DFT results

According to r2SCAN+rVV10, SiMe3(OMe) adsorbed on Mo(110), with half a layer of O in threefold hollows (2×1) (coverage 0.89 per nm², reacted: split into SiC3H9 (on O) and CH3O (on Mo), 1 Si-O bond opened) (remark: not checked against measurements; other products may be lower) has an adsorption energy with surface reaction, referenced to the gas-phase molecule (exothermic negative) of -2.00 eV. According to r2SCAN+rVV10, acetic acid adsorbed on bare rutile TiO2(110) (coverage 0.87 per nm², reacted: split into C2H3O2 (on Ti) and H (on O), 1 O-H bond opened) (remark: depends on the slab's thickness; other products may be lower) has an adsorption energy with surface reaction, referenced to the gas-phase molecule (exothermic negative) of -2.32 eV. According to RPBE-D3//r2SCAN+rVV10, atomic Cl on the H-terminated Ge(111) surface, with every outermost Ge atom capped by one H (coverage 0.80 per nm², reacted: HCl (with H from the surface, unbound)) (remark: not checked against measurements; other products may be lower) has an adsorption energy with surface reaction, referenced to the gas-phase molecule (exothermic negative) of -1.69 eV. According to ωB97M-V//r2SCAN+rVV10, acetic acid adsorbed on Si(100)-(2×1), with one OH and one H on each dimer, and every OH on the same side of the row (coverage 0.85 per nm², reacted: 1 of its O on 1 Si, 1 of its C on 1 Si, inserted into a surface bond, and in the surface 1 Si-Si bond opened) (remark: not checked against measurements; other products may be lower) has an adsorption energy with surface reaction, referenced to the gas-phase molecule (exothermic negative) of -1.19 eV. At the RPBE-D3//r2SCAN+rVV10 level, H2S adsorbed on bare monoclinic ZrO2(-111) (coverage 0.75 per nm², reacted: split into SH (on Zr) and H (on O), 1 S-H bond opened) (remark: not checked against measurements; other products may be lower) shows an adsorption energy with surface reaction, referenced to the gas-phase molecule (exothermic negative) of -1.15 eV. According to r2SCAN+rVV10, atomic F adsorbed on amorphous SiO2 with 2.1 OSiMe3 and 2.1 OH per nm² (coverage 0.69 per nm², reacted: on 1 Si, CH3 came loose from the slab, and in the surface 1 Si-C bond opened) (remark: not checked against measurements; one small patch, and a learned potential made the glass; the surface is metastable, as it has a lower form; other products may be lower) has an adsorption energy with surface reaction, referenced to the gas-phase molecule (exothermic negative) of -3.28 eV. At the ωB97M-V//r2SCAN+rVV10 level, SiCl4 adsorbed on fluorinated bixbyite Y2O3(111), with 3.1 bridging F per nm² (coverage 0.52 per nm², reacted: split into SiCl3 (on O and Y) and Cl (on Y), 1 Si-Cl bond opened) (remark: not checked against measurements; other products may be lower) shows an adsorption energy with surface reaction, referenced to the gas-phase molecule (exothermic negative) of -3.37 eV. At the r2SCAN+rVV10 level, NH2 adsorbed on Si0.5Ge0.5(100), with OH on each dimer's Si and H on its Ge, on alternate sides of the row (coverage 0.82 per nm², reacted: NH3 (with H from the surface, unbound)) (remark: not checked against measurements; one random arrangement of the alloy; other products may be lower) shows an adsorption energy with surface reaction, referenced to the gas-phase molecule (exothermic negative) of -2.32 eV. At the r2SCAN+rVV10 level, dicobalt hexacarbonyl tert-butylacetylene adsorbed on bare RuAl(110) (coverage 1.00 per nm², reacted: split into Co2C10H9O4 (on Al and Ru), 2 × CO (on Ru) and H (on Ru), 1 C-H and 2 Co-C bonds opened) (remark: this method missed its lab check; other products may be lower) shows an adsorption energy with surface reaction, referenced to the gas-phase molecule (exothermic negative) of -8.09 eV. According to vdW-DF2, Rh(111) with adsorbed HCOOH and no other surface species or termination layer (coverage 1.01 per nm², reacted: split into CHO2 (on Rh) and H (on Rh), 1 C-H bond opened) (remark: the same calculation in r2SCAN+rVV10 missed its lab check; other products may be lower) has an adsorption energy with surface reaction, referenced to the gas-phase molecule (exothermic negative) of -0.51 eV. At the RPBE-D3//r2SCAN+rVV10 level, the MoCl5/α-Al2O3(0001) adsorption system, bare surface (coverage 0.73 per nm², reacted: split into MoCl4 (on Al and O) and Cl (on Al), 1 Mo-Cl bond opened) (remark: not checked against measurements; other products may be lower) shows an adsorption energy with surface reaction, referenced to the gas-phase molecule (exothermic negative) of -2.94 eV. According to HSE06-D3//r2SCAN+rVV10, XeF2 on amorphous InGaZnO4 with 6.9 OH/nm² (coverage 0.86 per nm², reacted: split into Xe (unbound), F (on Ga and Zn) and F (on Ga), 2 Xe-F bonds opened) (remark: not checked against measurements; one small patch, and a learned potential made the glass; the surface is metastable, as it has a lower form; other products may be lower) has an adsorption energy with surface reaction, referenced to the gas-phase molecule (exothermic negative) of -1.07 eV. At the rev-vdW-DF2 level, POCl3 adsorbed on bare Cu(111) (coverage 1.14 per nm², reacted: split into POCl2 (on Cu) and Cl (on Cu), 1 P-Cl bond opened) (remark: the same calculation in r2SCAN+rVV10 missed its lab check; other products may be lower) shows an adsorption energy with surface reaction, referenced to the gas-phase molecule (exothermic negative) of -2.15 eV. At the rev-vdW-DF2 level, Co(0001) with adsorbed MoCl5 and no other surface species or termination layer (coverage 1.19 per nm², reacted: split into MoCl4 (on Co) and Cl (on Co), 1 Mo-Cl bond opened) (remark: the same calculation in r2SCAN+rVV10 missed its lab check; other products may be lower) shows an adsorption energy with surface reaction, referenced to the gas-phase molecule (exothermic negative) of -4.80 eV. According to r2SCAN+rVV10, MoCl5 on Ru(0001) precovered with 0.25 ML O in hcp sites, (2×2) cell (coverage 0.99 per nm², reacted: split into MoCl4 (on Ru) and Cl (on Ru), 1 Mo-Cl bond opened) (remark: not checked against measurements; other products may be lower) has an adsorption energy with surface reaction, referenced to the gas-phase molecule (exothermic negative) of -5.03 eV. At the ωB97M-V//r2SCAN+rVV10 level, adsorbed SiCl4 on a hydroxylated monoclinic HfO2(-111) slab with 2.3 terminal OH, 2.3 bridging OH and 2.3 H2O per square nanometre (coverage 0.76 per nm², reacted: split into SiCl3 (on Hf and O) and Cl (unbound), 1 Si-Cl bond opened) (remark: not checked against measurements; other products may be lower) shows an adsorption energy with surface reaction, referenced to the gas-phase molecule (exothermic negative) of -2.46 eV. According to HSE06-D3//r2SCAN+rVV10, GaMe3 adsorbed on fluorinated wurtzite ZnO(10-10), with 11.9 F per nm² (coverage 0.75 per nm², reacted: split into GaC2H6 (on F and O) and CH3 (on Zn), 1 Ga-C bond opened) (remark: not checked against measurements; the surface is metastable, as it has a lower form; other products may be lower) has an adsorption energy with surface reaction, referenced to the gas-phase molecule (exothermic negative) of -1.46 eV. At the r2SCAN+rVV10 level, atomic N adsorbed on a free monolayer of WS2 (coverage 0.72 per nm², reacted: NS (with S from the surface, on W)) (remark: not checked against measurements; other products may be lower) shows an adsorption energy with surface reaction, referenced to the gas-phase molecule (exothermic negative) of -2.68 eV. At the r2SCAN+rVV10 level, AlMe3 adsorbed on β-Si3N4(0001) with 6.0 F and 6.0 NH per nm² (coverage 0.67 per nm², reacted: split into AlC2H6F (with F from the surface, unbound) and CH3 (on Si), 1 Al-C bond opened) (remark: not checked against measurements; counts from the monomer, though the vapour can be largely dimers; other products may be lower) shows an adsorption energy with surface reaction, referenced to the gas-phase molecule (exothermic negative) of -0.95 eV. According to rev-vdW-DF2, CH2 adsorbed on bare Ir(111) (coverage 0.98 per nm², reacted: split into CH (on Ir) and H (on Ir), 1 C-H bond opened) (remark: the same calculation in r2SCAN+rVV10 missed its lab check; other products may be lower) has an adsorption energy with surface reaction, referenced to the gas-phase molecule (exothermic negative) of -5.00 eV. At the r2SCAN+rVV10 level, CF2 adsorbed on hydroxylated β-Ga2O3(010), with 5.8 terminal OH and 5.8 bridging OH per nm² (coverage 0.73 per nm², reacted: CHOF2 (with OH from the surface, on Ga)) (remark: not checked against measurements; other products may be lower) shows an adsorption energy with surface reaction, referenced to the gas-phase molecule (exothermic negative) of -2.02 eV. At the vdW-DF2 level, CoCp2 adsorbed on bare Pt(111) (coverage 0.94 per nm², reacted: split into CoC10H9 (on Pt) and H (on Pt), 1 C-H bond opened) (remark: the same calculation in r2SCAN+rVV10 missed its lab check; other products may be lower) shows an adsorption energy with surface reaction, referenced to the gas-phase molecule (exothermic negative) of -1.70 eV. According to rev-vdW-DF2//r2SCAN+rVV10, CF2 on GaN(0001) terminated by a 3:1 mix of OH and H2O on the top Ga atoms (coverage 0.95 per nm², reacted: CHF2 (with H from the surface, on O)) (remark: not checked against measurements; the slab has an unscreened polarization field; the surface is metastable, as it has a lower form; other products may be lower) has an adsorption energy with surface reaction, referenced to the gas-phase molecule (exothermic negative) of -2.81 eV. At the rev-vdW-DF2 level, AlMe3 adsorbed on TiN(111), with a full layer of O in the places of the next N (coverage 1.08 per nm², reacted: split into AlC2H6 (on O) and CH3 (on Ti), 1 Al-C bond opened) (remark: not checked against measurements; an idealized termination; counts from the monomer, though the vapour can be largely dimers; other products may be lower) shows an adsorption energy with surface reaction, referenced to the gas-phase molecule (exothermic negative) of -1.40 eV.